DFT results

Task: estimate the r2SCAN meta-GGA result for the (010) surface of V4W5 (space group C2/m) (thickness t = 6.5 Å).
Answer: surface energy σ 3.34 J/m2

Task: estimate the DFT (PBEsol) result for the (110) surface of RhCo (space group I41/amd) (thickness t = 9.0 Å).
Answer: surface energy σ 2.77 J/m2

Task: estimate the SG4 result for the (0001) surface of LaYO3 (space group R-3) (thickness t = 10.2 Å) (remark: doubtful: it includes the strain energy of another functional's geometry).
Answer: surface energy σ 0.94 J/m2

Task: estimate the r²SCAN+D3(BJ) result for the (100) surface of YZrAs (space group I4/mmm) (8.1 Å film).
Answer: surface energy σ 1.71 J/m2

Task: estimate the HSE06 hybrid DFT result for the (11-20) surface of YZrP2 (space group R-3m) (thickness t = 13.3 Å) (remark: doubtful: it includes the strain energy of another functional's geometry).
Answer: surface energy σ 1.59 J/m2

Task: estimate the r2SCAN meta-GGA result for the (11-20) surface of PdSe (space group R3m) (thickness t = 15.9 Å).
Answer: surface energy σ 0.47 J/m2

Task: estimate the r²SCAN+rVV10 result for the (11-20) surface of SrMnF6 (space group R-3m) (7.1 Å film).
Answer: surface energy σ 0.36 J/m2

Q: What does PET-OMat-S (machine-learned potential) give for the (010) surface of AgCuO2 (space group P21/c) (thickness t = 6.5 Å)?
A: The surface energy σ is 1.04 J/m2.

Q: What does r2SCAN meta-GGA give for the (100) surface of BaSrZnP2 (space group Cmc21) (thickness t = 6.4 Å)?
A: The surface energy σ is 0.79 J/m2.

Task: estimate the SCAN+rVV10 result for the (001) surface of Pt8Ge (space group I4/mmm) (thickness t = 4.0 Å) (remark: doubtful: it includes the strain energy of another functional's geometry).
Answer: surface energy σ 2.16 J/m2

Q: What does r²SCAN+rVV10 give for the (001) surface of Ta2WMn (space group Pmma) (thickness t = 8.8 Å)?
A: The surface energy σ is 3.50 J/m2.

Q: What does r2SCAN meta-GGA give for the (11-20) surface of ordered Cs0.5Rb0.5YSe2 (space group P-6m2) (thickness t = 10.4 Å)?
A: The surface energy σ is 0.56 J/m2.

Task: estimate the r2SCAN meta-GGA result for the (11-20) surface of B4PAs2Sb (space group R3m) (thickness t = 5.1 Å).
Answer: surface energy σ 1.43 J/m2

Task: estimate the HSE06 hybrid DFT result for the (001) surface of TaVB3 (space group Cmcm) (thickness t = 6.1 Å) (remark: doubtful: it includes the strain energy of another functional's geometry).
Answer: surface energy σ 3.44 J/m2

Task: estimate the r2SCAN meta-GGA result for the (100) surface of Sc4SiTe3 (space group I4/mmm) (thickness t = 8.5 Å).
Answer: surface energy σ 0.47 J/m2

Q: What does HSE06 hybrid DFT give for the (100) surface of Ti2NbGe2 (space group P4/mbm) (10.2 Å film) (remark: doubtful: it includes the strain energy of another functional's geometry)?
A: The surface energy σ is 2.54 J/m2.

Q: What does HSE06 hybrid DFT give for the (110) surface of NbNiCuAl (space group F-43m) (6.3 Å film) (remark: doubtful: it includes the strain energy of another functional's geometry)?
A: The surface energy σ is 1.99 J/m2.

Task: estimate the r2SCAN meta-GGA result for the (010) surface of BaMg5Pt2 (space group Immm) (thickness t = 8.2 Å).
Answer: surface energy σ 0.76 J/m2

Task: estimate the HISS result for the (110) surface of Ta2W (space group Cmcm) (thickness t = 9.4 Å) (remark: doubtful: it includes the strain energy of another functional's geometry).
Answer: surface energy σ 3.51 J/m2

Q: What does DFT (PBEsol) give for the (10-10) surface of LuRhSn (space group P-62m) (thickness t = 19.5 Å)?
A: The surface energy σ is 1.57 J/m2.

Task: estimate the HISS result for the (001) surface of Ti6CO2 (space group Pnnm) (thickness t = 17.8 Å) (remark: doubtful: it includes the strain energy of another functional's geometry).
Answer: surface energy σ 2.06 J/m2

Q: What does HSE06 hybrid DFT give for the (010) surface of Pd3NiZn2 (space group Cmmm) (thickness t = 6.3 Å) (remark: doubtful: it includes the strain energy of another functional's geometry)?
A: The surface energy σ is 1.29 J/m2.

Q: What does DFT (PBEsol) give for the (100) surface of Sr2Ti2Bi2OF2 (space group I4/mmm) (4.1 Å film)?
A: The surface energy σ is 0.83 J/m2.

Task: estimate the HSE06 hybrid DFT result for the (100) surface of Tl2PdHgCl6 (space group C2/m) (10.3 Å film).
Answer: surface energy σ 0.07 J/m2

Q: What does r²SCAN+SOC give for the (100) surface of LaPdGa2Si (space group Imm2) (thickness t = 8.4 Å)?
A: The surface energy σ is 1.19 J/m2.

Task: estimate the r2SCAN meta-GGA result for the (100) surface of CdSnZn2Te4 (space group I-4) (16.3 Å film).
Answer: surface energy σ 0.24 J/m2

Task: estimate the DFT (PBEsol) result for the (110) surface of Mo3Ge2Si4 (space group I4/mmm) (thickness t = 9.1 Å).
Answer: surface energy σ 2.24 J/m2

Q: What does r²SCAN+SOC give for the (100) surface of Nb5W2 (space group I4/mmm) (thickness t = 8.0 Å) (remark: doubtful: it includes the strain energy of another functional's geometry)?
A: The surface energy σ is 2.95 J/m2.

Q: What does PET-MAD-S 1.6 (machine-learned potential) give for the (100) surface of LaPdSb2 (space group P4/nmm) (thickness t = 9.0 Å)?
A: The surface energy σ is 0.79 J/m2.

Task: estimate the DFT (PBEsol) result for the (100) surface of FePt2Ni8 (space group C2/m) (thickness t = 12.3 Å).
Answer: surface energy σ 2.61 J/m2

Q: What does DFT-LDA give for the (11-20) surface of ordered In0.6Ga0.4As0.8Sb0.2 (space group R3m) (thickness t = 4.2 Å) (remark: doubtful: it includes the strain energy of another functional's geometry)?
A: The surface energy σ is 0.51 J/m2.

Q: What does HSE06 hybrid DFT give for the (110) surface of Ag7Cu3 (space group P4mm) (4.0 Å film) (remark: doubtful: it includes the strain energy of another functional's geometry)?
A: The surface energy σ is 0.95 J/m2.